Au(111)/w-Zn0.67Mg0.33O(0001)/Au(111) capacitor in short circuit, t_FE = 8 cation layers, ordered alloy (minority-cation zigzag chains), Au (fcc) strained to the FE, abrupt interfaces, single domain
functional: RPBE on r2SCAN+rVV10 geometries
remark: not checked against measurements; an electrode reconstructed
out-of-plane electric field in the film (negative if it opposes the polarization): -3.0 MV/cm

Mo(110)/w-Zn0.67Mg0.33O(0001)/Mo(110) capacitor in short circuit, film of 8 cation monolayers, minority cations ordered in zigzag chains, bcc Mo strained in-plane to the film, single-domain
functional: r2SCAN+rVV10
remark: not checked against measurements; the electrode is strained by up to 5.3%; an interface reacted; carriers spilled into the film in r2SCAN+rVV10, so barriers and fields reflect a pinned band edge, not the interface
out-of-plane electric field in the film (negative if it opposes the polarization): 3.4 MV/cm

metal-ferroelectric-metal stack of (001)-oriented P4mm BaTiO3 and Pt(001) electrodes at zero bias, film of 17 cation planes ending in TiO2, fcc Pt taking the film's in-plane lattice, abrupt single-domain model, one complete Nb layer replacing the outermost cations at the top interface, top interface at the head of P
functional: r2SCAN+rVV10
remark: not checked against measurements
out-of-plane electric field in the film (negative if it opposes the polarization): 0.9 MV/cm

hexagonal wurtzite Al0.67Sc0.33N(0001) slab between the Ti-terminated (111) surfaces of two TiN electrodes shorted together, 8 ML (cation planes), minority cation in zigzag chains, rocksalt TiN strained in-plane to the film, sharp interfaces, single domain, interfacial metal layer of the top electrode replaced by Ru, P pointing toward the top interface
functional: RPBE on r2SCAN+rVV10 geometries
remark: not checked against measurements; the electrode is strained by up to 5.6%
out-of-plane electric field in the film (negative if it opposes the polarization): 5.8 MV/cm

MFM capacitor at V = 0 (film: Pca21 Hf0.5Zr0.5O2 (111), both electrodes: Ru (0001)), 6 cation planes thick, ordered alloy, hcp Ru strained to fit the film, abrupt single-domain model, polarization counted from cubic fluorite, with Mg in place of all the outermost cations and 1 O removed for each outermost cation at its top interface, polarized toward the top interface
functional: PBEsol on r2SCAN+rVV10 geometries
remark: not checked against measurements
out-of-plane electric field in the film (negative if it opposes the polarization): 3.7 MV/cm

ferroelectric orthorhombic (Pca2_1) Hf0.5Zr0.5O2(111) sandwiched between short-circuited Pt(111) electrodes, 6 cation planes thick, ordered alloy, fcc Pt strained to fit the film, abrupt single-domain model, polarization counted from cubic fluorite, with 1/2 N added for each outermost cation at its top interface, polarized toward the top interface
functional: r2SCAN+rVV10
remark: not checked against measurements; an electrode reconstructed
out-of-plane electric field in the film (negative if it opposes the polarization): -2.0 MV/cm